First-principles data

At the r2SCAN meta-GGA level, an O atom (bonded to 1 In, 1 Ga and 1 Zn; 3.59 Å from the defect) at interstitial H (charge +1; as a hydroxyl; nearest metals Ga at 2.4 Å, Zn at 2.5 Å, Ga at 2.7 Å, Zn at 2.8 Å and In at 2.9 Å) in amorphous In-Ga-Zn oxide (In:Ga:Zn = 1:1:2) (remark: such values missed their lab check; a learned potential made the glass) shows a ¹⁷O quadrupolar coupling constant C_Q of 4.92 MHz and a quadrupolar asymmetry of 0.46.

At the HSE06 on r2SCAN geometries level, an O atom (bonded to 4 Zn; 3.35 Å from the defect) at an O vacancy holding one H (charge +1; as H on metal; the missing O was bonded to 1 Ga and 2 Zn; nearest metals Zn at 1.8 Å, Ga at 1.8 Å, Ga at 2.8 Å, Zn at 2.9 Å and Zn at 3.4 Å) in amorphous multicomponent oxide with In, Ga and Zn cations in a mole ratio of 1:3:6 (remark: such values missed their lab check; a learned potential made the glass; the sign means little, as η is near 1) shows a ¹⁷O quadrupolar coupling constant C_Q of -3.22 MHz.

According to r2SCAN meta-GGA, an O atom (bonded to 2 Ga and 2 Zn at 1.82 to 2.31 Å) in amorphous multicomponent oxide with In, Ga and Zn cations in a mole ratio of 1:4:1 (defect-free, melt-quenched sample 3) (remark: such values missed their lab check; a learned potential made the glass; the sign means little, as η is near 1) has a ¹⁷O quadrupolar coupling constant C_Q of -4.33 MHz and a quadrupolar asymmetry of 0.99.

At the LAK on r2SCAN geometries level, an O atom (bonded to 2 Ga and 1 Zn; 3.21 Å from the defect) at an O vacancy (charge +2; the missing O was bonded to 2 Ga and 1 Zn; nearest metals Ga at 2.7 Å, Ga at 3.2 Å, Ga at 3.3 Å, Zn at 3.4 Å and Ga at 3.5 Å) in a-GaZnO (Ga:Zn = 1:1) (remark: such values missed their lab check; a learned potential made the glass; includes a lasting rearrangement of the glass; the sign means little, as η is near 1) shows a ¹⁷O quadrupolar coupling constant C_Q of -4.64 MHz.